Calculated properties

Crystal  Symmetry  System  Functional  Remark  Result
TiSnSe₃ (103) surface  Pnma  -  r2SCAN+rVV10  -  surface energy 0.29 J/m2
scheelite-type PrAsO₄  -  -  r²SCAN  -  energy of formation -2.56 eV/atom
MoAs₂O₇  P2₁/c  -  r2SCAN+D4  without LO-TO splitting  top optical phonon 1027 cm-1
hexagonal ZrO (112̄0) surface  -  -  r²SCAN  -  adsorption energy of whole NH3 in r2SCAN -1.18 eV
Nb₄SiC₂ (0001) surface  P6₃/mmc  slab: large  BEEF-vdW, on RPBE's structures  -  adsorption energy of H by BEEF-vdW -1.00 eV
SbSe₂  C2/m  orbitals: Sb Se  r2SCAN+D3  -  exfoliation energy 22.7 meV/Å²; share of Sb s at the top of a free layer's filled states 8 %; share of Sb p at the top of a free layer's filled states 4 %; share of Se s at the top of a free layer's filled states 0.00 %; share of Se p at the top of a free layer's filled states 87 %; share of Sb s at the bottom of a free layer's empty states 3 %
Hg₂ZnTe₃  Cc  interstitial Si atom (Siᵢ)  r2SCAN+rVV10  with the framework broken  binding energy of one added Si atom -2.25 eV
V3Mo2B6  Cmmm  -  r²SCAN  -  energy of formation -0.73 eV/atom